Calculated properties

Compound, Case, Theory, Remark, Result
amorphous InGaZnO4, "O atom (bonded to 1 In, 1 Ga and 2 Zn; 3.78 Å from the defect) at interstitial H (charge +1; as a hydroxyl; nearest metals Ga at 2.3 Å, In at 2.6 Å, Ga at 2.6 Å, Zn at 2.7 Å and Ga at 2.9 Å)", DFT-r2SCAN, "not checked against measurements; a learned potential made the glass; without the cell's charged background, about 0.2 eV higher per unit of positive charge; with the core hole its sign may differ", initial-state O 1s core-level binding energy shift relative to the O average in the defect-free film 0.33 eV; initial-state chemical shift of the O 1s XPS binding energy from the same atom's defect-free value 0.21 eV
Ta₃N₅ in non-crystalline form, "reaction Ta-N + H2O → Ta-OH + H-N of one molecule with one Ta-N bond, one scissile bond of 2.06 Å selected for a low-lying transition state, with 6 N around the target Ta and 3 Ta around the leaving N, whose other bonds are at 103° and 119° to it", PBE0-D3(BJ) on r²SCAN+rVV10 geometries, not checked against measurements; a learned potential made the glass; other bonds change too; the search is unsure in glasses with a metal, pre-reactive complex energy relative to the separated reactants (free molecule and empty glass) -0.53 eV
"CHNH(a) → CH(a) + NH(a), RhAl(110), Al/Rh termination", -, harmonic transition-state theory on r²SCAN+rVV10//rev-vdW-DF2, the same calculation in rev-vdW-DF2 missed its lab check on barriers, decadic logarithm of the forward rate coefficient in s⁻¹ at 200 °C -1.9; decadic logarithm of the forward rate coefficient in s⁻¹ at 300 °C 0.7; decadic logarithm of the forward rate coefficient in s⁻¹ at 400 °C 2.6; base-10 logarithm of the per-site reverse rate constant in s⁻¹ at 300 °C and unit coverages 1.1
gaseous GeCl2(OH)2, name: dichlorodihydroxygermane, ωB97X-D3(BJ), -, Ge(center)–Cl(ligand) distance 2.126 Å; Ge(center)–O(ligand) distance 1.743 Å; angle between two Ge–Cl bonds 108 deg; min ∠Cl-Ge-O 109 deg; θ_max(Cl–Ge–O) 112 deg; angle between two Ge–O bonds 106 deg